With ωB97M-V//ωB97X-D3(BJ), we obtain for the gas-phase formation of Sn(CH₃)₂Cl₂ and Al(CH₃)₂Cl from Sn(CH₃)Cl₃ and Al(CH₃)₃ via ligand exchange an Eckart tunnelling correction κ for the highest-energy TS at 100 °C of 1, an Eckart tunnelling correction κ for the highest-energy TS at 200 °C of 1, an Eckart tunnelling correction κ for the highest-energy TS at 300 °C of 1 and an Eckart tunnelling correction κ for the highest-energy TS at 400 °C of 1.
Calculations on the gas-phase ligand exchange Sc(MeCp)3 + AlCl3 → Sc(MeCp)2Cl + Al(MeCp)Cl2 with ωB97M-V//ωB97X-D3(BJ) yield an Eckart tunnelling correction κ for the highest-energy TS at 100 °C of 1, an Eckart tunnelling correction κ for the highest-energy TS at 200 °C of 1, an Eckart tunnelling correction κ for the highest-energy TS at 300 °C of 1 and an Eckart tunnelling correction κ for the highest-energy TS at 400 °C of 1.